With r²SCAN+rVV10, we obtain for a Si atom (in Cl2Si; bonded to 2 Cl, and to 2 O of the surface) of the adsorbed product of the step O-H* + O-SiCl3* → (O)2SiCl2* + HCl (earlier: SiCl4 binds at O-H and loses Cl as HCl) on a-SiO2 with OH coverage of 4.1 nm⁻² (coverage 0.69 per nm²) (remark: one small patch, and a learned potential made the glass; the surface is metastable, as it has a lower form; the product may have lower forms) a silicon–chlorine bond length of 2.02 Å, a minimum Si–O bond distance to the substrate of 1.62 Å, a longest Si–O(surf) bond length of 1.64 Å and a Δz above the uppermost heavy atom of the adsorbate-free surface of 0.5 Å.
With ωB97M-V/SMD//B3LYP-D4, we obtain for Si-O scission by HF with H3PO4 (aqueous, SiO2 modeled as the cluster SiF3-OSi(OH)3) (3 further explicit waters, etchant at 1 mol/L, its parts already together, associative path) (remark: this method missed its lab check) a G(reactant complex) − G(separated reactants) at 25 °C of 28.5 kJ mol⁻¹, a Gibbs free energy of the first transition state (Si-F bond formation and H transfer) relative to the separated reactants at 25 °C of 34.6 kJ mol⁻¹, a free-energy difference at 25 °C (first intermediate, an adduct, minus separated reactants) of 4.3 kJ mol⁻¹, a relative free energy of TS2 at 25 °C (Si-O bond formation, separated reactants taken as zero) of 26.0 kJ mol⁻¹, a free energy of intermediate 2 (an adduct) with respect to the isolated reactants at 25 °C of 10.2 kJ mol⁻¹ and a relative Gibbs energy of intermediate 3 (adduct, 25 °C, separated reactants = 0) of 11.9 kJ mol⁻¹.
With r²SCAN-D4/SMD//B3LYP-D4 with no outer waters, we obtain for the aqueous conversion of [Cu(C3H6NO2)(H2O)] (distorted T-shaped, singlet, ligand bound by 1 amine N and 1 carboxyl O) to [Cu(C3H6NO2)(H2O)2] (T-shaped, singlet, ligand bound by 1 amine N) (balanced by liquid water; ligand, in any protonation state: L-alaninate) (remark: not checked against measurements) a standard ΔG at 25 °C of 13.3 kJ mol⁻¹.
Calculations on Fe_Ti in rutile TiO2 (charge -2, spin 2, about D2h symmetry, nucleus: Fe with 6 O at 2.04 to 2.10 Å, part of the defect and with the most spin) with DD-PBE0 on HSE06 geometries yield a net spin within the atom's Voronoi cell of 3.658 electrons.